Calculations on an ilmenite-type lithium niobate(10-11) slab (#148) (17.3 Å film) with HSE06@PBE yield an electron affinity of 3.0 eV. In the lab, LiNbO3 (R3c) shows an electron affinity of 1.5 eV.
Calculations on a monoclinic TaNbO5(010) slab (#11) (7.7 Å film) with GGA-PBEsol yield an electron affinity of 4.1 eV.
Calculations on a monoclinic indium niobate(001) slab (#13) (7.8 Å film) with PW91 yield an electron affinity of 4.3 eV.
With PBEsol+D3(BJ), we obtain for an orthorhombic HgZnF4(100) slab (#65) (7.0 Å film) an electron affinity of 6.0 eV.
Calculations on a rhombohedral InGaMgO4(11-20) slab (#160) (6.6 Å film) with LDA yield an electron affinity of 4.5 eV.
Calculations on a sheet of In6TeSSe4 (Cm) (2 layers) with PBE+D3(BJ) (remark: doubtful) yield an electron affinity of 4.2 eV.
Calculations on a sheet of ScGe2SbSe5 with GGA-PBEsol (remark: doubtful) yield an electron affinity of 4.1 eV.
With LDA, we obtain for a sheet of rhombohedral InSbSe3 (#160) (1 layer) (remark: doubtful) an electron affinity of 5.2 eV.
With GGA-PBE, we obtain for the (11-20) surface of Al5P3As2 (R3m) (7.9 Å film) an electron affinity of 4.4 eV.
Calculations on a tetragonal GaAlP2(110) slab (#122) (9.6 Å film) with GGA-PBE yield an electron affinity of 4.5 eV.
With r²SCAN+rVV10, we obtain for the (10-10) surface of SiGe (P63mc) (13.6 Å film, hydrogen-capped) an electron affinity of 3.7 eV.
With PBE+D3(BJ), we obtain for a sheet of monoclinic W3MoS7Te (#8) (1 layer) (remark: doubtful) an electron affinity of 3.5 eV.
With optB88-vdW, we obtain for a sheet of CdGeBr2Cl4 an electron affinity of 5.3 eV.
Calculations on a sheet of WSTe with r²SCAN+D3(BJ) (remark: doubtful) yield an electron affinity of 4.5 eV.
With PBEsol+U, we obtain for an orthorhombic TiSnO4(100) slab (#31) (6.2 Å film) an electron affinity of 5.0 eV.
With GGA-PBE, we obtain for the (001) surface of HfSiO4 (P21/c) (10.0 Å film) an electron affinity of 2.5 eV.
Calculations on a (001) film of Sc2InN3 (about 10 Å thick ({110} on the underlying cubic axes), with Y for the outermost Sc) with PW91 yield an electron affinity of 2.4 eV.
Calculations on the (11-20) surface of InGaP2 (P3m1) (4.0 Å film) with r²SCAN yield an electron affinity of 3.7 eV.
Calculations on a β-silicon nitride(0001) slab (7.3 Å film) with GGA-PBEsol yield an electron affinity of 3.9 eV. Experiment gives Si3N4 (amorphous) an electron affinity of 2 eV.
With HSE06@PBE, we obtain for a rhombohedral GaAlAsSb(11-20) slab (#160) (8.4 Å film) an electron affinity of 3.8 eV.
Calculations on a tetragonal BeSnP2(110) slab (#122) (3.8 Å film) with BLYP yield an electron affinity of 4.1 eV.
With GGA-PBE, we obtain for an orthorhombic aluminum niobate(010) slab (#65) (9.7 Å film) an electron affinity of 5.7 eV.
With MS2, we obtain for a trigonal TiSiC2(11-20) slab (#156) (9.7 Å film) an electron affinity of 3.1 eV.
With GGA-PBEsol, we obtain for a tetragonal Ga2AlP3(100) slab (#119) (3.9 Å film) an electron affinity of 3.8 eV.